DFT results

cesium calcium cadmium chloride (Cs2CaCdCl6) (space group Fm-3m, #225); r²SCAN+SOC; r²SCAN bandgap including SOC: 4.85 eV
TiTaZn4 (space group F-43m); r²SCAN; bulk modulus B_0: 142 GPa
Ta2SiC (space group P6_3/mmc, #194); r²SCAN; small-sphere absorption in water over the 400–700 nm range: 12 μm²/μm³; small-sphere absorption in water over the 700–1350 nm range: 4.7 μm²/μm³
TaMnCoRu (space group F-43m); r²SCAN+SOC; total spin magnetisation (μ₀M_spin): 1.04 T